NaSrBO3 (P21/c, No. 14) was studied in r2SCAN shifted to the HSE06 gap, where its direct absorption edge (α = 1 μm⁻¹) equals 6.45 eV, its calculated offset of the absorption onset above the band gap equals 0.77 eV, its direct absorption edge (α = 10 μm⁻¹) equals 7.57 eV, its direct-transition absorption coefficient α(589 nm) equals 0.00 per μm and its limiting efficiency of a 0.5-micrometre-thick solar cell based on the direct absorption spectrum equals 0.0 %.
BaCaAu4In2 (R-3m, No. 166) was studied in r2SCAN meta-GGA (remark: metallic, and in good metals electrons carry most of the heat), where its B/G equals 2.58, its longitudinal acoustic velocity equals 2.78 km s⁻¹, its shear sound velocity equals 1.41 km s⁻¹, its v_m equals 1.58 km s⁻¹, its Θ_D equals 161 K and its minimum lattice thermal conductivity equals 0.36 W m⁻¹ K⁻¹.
Within r2SCAN meta-GGA, brannerite-type MgV2O6 (C2/m) is found to have a compression modulus of 59 GPa.
Na3Sr2YbBiAs2 (Amm2, No. 38) was studied in r2SCAN+rVV10, where its optical absorption per unit volume of a small spherical particle in water between 400 and 700 nm equals 5.3 μm²/μm³ and its optical absorption per unit volume of a small spherical particle in water between 700 and 1350 nm equals 1.3 μm²/μm³.
Sr3In2Ga4 (C2/m, No. 12) was studied in r2SCAN meta-GGA, where its average QTAIM charge of Sr equals 1.39 e, its average QTAIM charge of In equals -0.68 e and its average QTAIM charge of Ga equals -0.71 e.
TlAgF2 (Amm2) was studied in r2SCAN meta-GGA, where its d_NN(Ag–F) equals 2.31 Å and its d_NN(Tl–F) equals 2.35 Å.
W5Sb4 (I4/m, No. 87) was studied in r2SCAN meta-GGA, where its electronic density of states at the Fermi level N(E_F) equals 0.52 per eV per atom.
Within r2SCAN meta-GGA, Y3MgIn (Cmcm) is found to have a plasma energy of 2.17 eV, a v_F,rms of 2.91 ×10⁵ m/s, a ρ_0λ product of 32.5 ×10⁻¹⁶ Ω m², a lowest plasma frequency ω_p of 1.91 eV, a maximum plasma energy ħω_p of 2.38 eV and an electrical resistivity times electron mean free path (ρ·λ) for transport along the best axis of 27.1 ×10⁻¹⁶ Ω m².